DFT results

- amorphous In-Ga-Zn oxide (In:Ga:Zn = 3:1:2), In atom (bonded to 6 O; 3.87 Å from the defect) at an O vacancy holding one H (charge -1; as H on metal; the missing O was bonded to 1 In and 2 Zn; nearest metals Zn at 1.8 Å, In at 1.9 Å, Zn at 1.9 Å, In at 3.1 Å and Ga at 3.5 Å): HSE06 on r2SCAN geometries (remark: such values missed their lab check, which had only other elements; a learned potential made the glass; it may ionize in a larger cell; metals trap two of the electrons, and in HSE06 such forms are almost never as stable as charge +1) quadrupole coupling C_Q of ¹¹⁵In -114 MHz
- a-InGaZnO (In:Ga:Zn = 2:1:3), In atom (bonded to 4 O and 1 H; to 5 O without the defect; 2.08 Å from the defect) at an O vacancy holding one H (charge +1; as H on metal; the missing O was bonded to 3 In; nearest metals In at 2.1 Å, In at 2.2 Å, In at 2.6 Å, Ga at 2.7 Å and Ga at 3.2 Å): DFT-r2SCAN (remark: such values missed their lab check, which had only other elements; a learned potential made the glass) quadrupole coupling C_Q of ¹¹⁵In 153 MHz, field-gradient asymmetry η 0.53
- amorphous In-Ga oxide (In:Ga = 3:1), In atom (with a share of the trapped electrons; neighbours O at 2.15, 2.19, 2.23, 2.25 and 2.51 Å; nearest metal Ga at 2.87 Å; 5.15 Å from the defect) at interstitial H (charge -1; as a hydroxyl; nearest metals In at 2.4 Å, In at 2.6 Å, In at 2.8 Å, In at 2.8 Å and In at 3.5 Å): LAK on r2SCAN geometries (remark: such values missed their lab check, which had only other elements; a learned potential made the glass; it may ionize in a larger cell; metals trap two of the electrons, and in HSE06 such forms are almost never as stable as charge +1; includes a lasting rearrangement of the glass) quadrupole coupling C_Q of ¹¹⁵In -229 MHz, field-gradient asymmetry η 0.77
- non-crystalline In-Zn oxide of metal composition In:Zn = 2:1, In atom (bonded to 5 O at 2.09 to 2.15 Å), pristine structure from quench run 6: r2SCAN with semicore states (remark: such values missed their lab check, which had only other elements; a learned potential made the glass) quadrupole coupling C_Q of ¹¹⁵In 152 MHz
- amorphous In-Zn oxide (In:Zn = 1:1), In atom (bonded to 6 O; 3.55 Å from the defect) at interstitial H (charge -1; as a hydroxyl; nearest metals Zn at 2.5 Å, Zn at 2.6 Å, Zn at 2.7 Å, In at 2.9 Å and Zn at 3.2 Å): HSE06 on r2SCAN geometries (remark: such values missed their lab check, which had only other elements; a learned potential made the glass; it may ionize in a larger cell; metals trap two of the electrons, and in HSE06 such forms are almost never as stable as charge +1) quadrupole coupling C_Q of ¹¹⁵In -145 MHz
- non-crystalline In-Ga oxide of metal composition In:Ga = 2:1, In atom (bonded to 7 O; to 6 O without the defect; 3.81 Å from the defect) at interstitial H (charge +1; as a hydroxyl; nearest metals Ga at 2.5 Å, In at 2.7 Å, In at 2.8 Å, Ga at 3.1 Å and In at 3.1 Å): LAK on r2SCAN geometries (remark: such values missed their lab check, which had only other elements; a learned potential made the glass; includes a lasting rearrangement of the glass) quadrupole coupling C_Q of ¹¹⁵In 146 MHz
- non-crystalline In-Ga oxide of metal composition In:Ga = 1:1, In atom (bonded to 6 O; 3.65 Å from the defect) at an O vacancy with one H 2.1 Å away (charge -1; as H on metal; the missing O was bonded to 2 In and 1 Ga; the metals nearest to the vacant site are Ga at 1.6 Å, In at 2.0 Å, In at 2.2 Å, In at 3.7 Å and Ga at 3.7 Å): DFT-r2SCAN (remark: such values missed their lab check, which had only other elements; a learned potential made the glass; it may ionize in a larger cell; metals trap two of the electrons, and in HSE06 such forms are almost never as stable as charge +1) quadrupole coupling C_Q of ¹¹⁵In 193 MHz, field-gradient asymmetry η 0.59
- amorphous InGaZnO4 generated with a cooling rate of 3 K/ps, In atom (bonded to 6 O; 3.75 Å from the defect) at an O vacancy with one H 2.2 Å away (charge -1; as H on metal; the missing O was bonded to 2 Ga and 1 Zn; the metals nearest to the vacant site are Ga at 1.6 Å, Ga at 1.6 Å, Zn at 2.1 Å, Ga at 3.2 Å and Zn at 3.4 Å): LAK on r2SCAN geometries (remark: such values missed their lab check, which had only other elements; a learned potential made the glass; metals trap two of the electrons, and in HSE06 such forms are almost never as stable as charge +1) quadrupole coupling C_Q of ¹¹⁵In 223 MHz
- a-InGaZnO (In:Ga:Zn = 10:1:1), In atom (bonded to 5 O at 2.08 to 2.25 Å), pristine structure from quench run 5: LAK on r2SCAN geometries (remark: such values missed their lab check, which had only other elements; a learned potential made the glass) quadrupole coupling C_Q of ¹¹⁵In 297 MHz
- non-crystalline In-Zn oxide of metal composition In:Zn = 5:1, In atom (bonded to 6 O; 2.82 Å from the defect) at interstitial H (charge -1; as a hydroxyl; nearest metals Zn at 2.2 Å, In at 2.3 Å, In at 2.6 Å, In at 2.8 Å and In at 3.4 Å): DFT-r2SCAN (remark: such values missed their lab check, which had only other elements; a learned potential made the glass; it may ionize in a larger cell; metals trap two of the electrons, and in HSE06 such forms are almost never as stable as charge +1) quadrupole coupling C_Q of ¹¹⁵In -216 MHz, field-gradient asymmetry η 0.43
- a-InGaZnO (In:Ga:Zn = 1:3:6), In atom (with a share of the trapped electrons; neighbours O at 2.16, 2.19, 2.24 and 2.27 Å; nearest metal In at 2.84 Å; 2.75 Å from the defect) at interstitial H (charge -1; as a hydroxyl; nearest metals Zn at 2.5 Å, Zn at 2.6 Å, In at 2.7 Å, In at 2.8 Å and In at 3.1 Å): DFT-r2SCAN (remark: such values missed their lab check, which had only other elements; a learned potential made the glass; metals trap two of the electrons, and in HSE06 such forms are almost never as stable as charge +1) quadrupole coupling C_Q of ¹¹⁵In 322 MHz, field-gradient asymmetry η 0.78
- a-InGaZnO (In:Ga:Zn = 2:3:1), In atom (bonded to 5 O at 2.10 to 2.20 Å), pristine structure from quench run 7: LAK on r2SCAN geometries (remark: such values missed their lab check, which had only other elements; a learned potential made the glass) quadrupole coupling C_Q of ¹¹⁵In 199 MHz
- amorphous In-Ga-Zn oxide (In:Ga:Zn = 3:2:1), In atom (bonded to 5 O; 3.75 Å from the defect) at an O vacancy holding two H (charge +2; as one H on metal and a hydroxyl; the missing O was bonded to 3 In and 1 Ga; nearest metals In at 2.1 Å, In at 2.2 Å, Ga at 2.4 Å, In at 2.4 Å and Ga at 3.7 Å): HSE06 on r2SCAN geometries (remark: such values missed their lab check, which had only other elements; a learned potential made the glass) quadrupole coupling C_Q of ¹¹⁵In 241 MHz
- amorphous-phase In2O3, In atom (bonded to 5 O; 3.02 Å from the defect) at an O vacancy (charge +2; the missing O was bonded to 4 In; nearest metals In at 2.1 Å, In at 2.1 Å, In at 2.6 Å, In at 3.0 Å and In at 3.5 Å): HSE06 on r2SCAN geometries (remark: such values missed their lab check, which had only other elements; a learned potential made the glass) quadrupole coupling C_Q of ¹¹⁵In -393 MHz
- non-crystalline In-Zn oxide of metal composition In:Zn = 1:2, In atom (bonded to 6 O; 3.20 Å from the defect) at an O vacancy with one H 2.9 Å away (charge -1; as H on metal; the missing O was bonded to 4 Zn; the metals nearest to the vacant site are Zn at 1.5 Å, Zn at 1.6 Å, Zn at 1.8 Å, Zn at 2.3 Å and Zn at 3.2 Å): HSE06 on r2SCAN geometries (remark: such values missed their lab check, which had only other elements; a learned potential made the glass; it may ionize in a larger cell; metals trap two of the electrons, and in HSE06 such forms are almost never as stable as charge +1) quadrupole coupling C_Q of ¹¹⁵In 159 MHz
- a-InGaZnO (In:Ga:Zn = 2:1:2), In atom (bonded to 4 O; to 5 O without the defect; 2.59 Å from the defect) at interstitial H (charge -1; as a hydroxyl; nearest metals In at 2.6 Å, In at 2.7 Å, Ga at 2.7 Å, In at 2.8 Å and In at 3.0 Å): DFT-r2SCAN (remark: such values missed their lab check, which had only other elements; a learned potential made the glass; it may ionize in a larger cell; metals trap two of the electrons, and in HSE06 such forms are almost never as stable as charge +1; includes a lasting rearrangement of the glass; the sign means little, as η is near 1) quadrupole coupling C_Q of ¹¹⁵In -160 MHz, field-gradient asymmetry η 0.97
- a-InGaZnO (In:Ga:Zn = 3:1:1), In atom (bonded to 6 O at 2.16 to 2.26 Å), pristine structure from quench run 6: r2SCAN with semicore states (remark: such values missed their lab check, which had only other elements; a learned potential made the glass; the sign means little, as η is near 1) quadrupole coupling C_Q of ¹¹⁵In 109 MHz
- a-InGaZnO (In:Ga:Zn = 4:1:1), In atom (neighbours O at 2.10, 2.14, 2.32, 2.33 and 2.44 Å; H at 1.85 Å; nearest metal In at 3.15 Å; 1.85 Å from the defect) at an O vacancy holding one H (charge +1; as H on metal; the missing O was bonded to 3 In; nearest metals In at 2.1 Å, In at 2.3 Å, In at 2.5 Å, In at 3.1 Å and In at 3.2 Å): DFT-r2SCAN (remark: such values missed their lab check, which had only other elements; a learned potential made the glass; the sign means little, as η is near 1) quadrupole coupling C_Q of ¹¹⁵In -260 MHz, field-gradient asymmetry η 0.95
- non-crystalline In-Ga oxide of metal composition In:Ga = 1:2, In atom (bonded to 5 O; 3.08 Å from the defect) at an O vacancy holding one H (charge -1; as H on metal; the missing O was bonded to 3 Ga; nearest metals Ga at 1.6 Å, Ga at 2.1 Å, Ga at 2.9 Å, In at 3.1 Å and In at 3.4 Å): HSE06 on r2SCAN geometries (remark: such values missed their lab check, which had only other elements; a learned potential made the glass; metals trap two of the electrons, and in HSE06 such forms are almost never as stable as charge +1; includes a lasting rearrangement of the glass) quadrupole coupling C_Q of ¹¹⁵In 198 MHz
- amorphous In-Zn oxide (In:Zn = 1:5), In atom (bonded to 6 O; 3.91 Å from the defect) at an O vacancy (charge +2; the missing O was bonded to 4 Zn; nearest metals Zn at 1.9 Å, Zn at 2.0 Å, Zn at 2.1 Å, Zn at 2.9 Å and Zn at 3.3 Å): DFT-r2SCAN (remark: such values missed their lab check, which had only other elements; a learned potential made the glass; the sign means little, as η is near 1) quadrupole coupling C_Q of ¹¹⁵In 100 MHz, field-gradient asymmetry η 1
- a-InGaZnO (In:Ga:Zn = 1:2:1), In atom (bonded to 5 O at 2.06 to 2.19 Å), pristine structure from quench run 5: LAK on r2SCAN geometries (remark: such values missed their lab check, which had only other elements; a learned potential made the glass) quadrupole coupling C_Q of ¹¹⁵In 326 MHz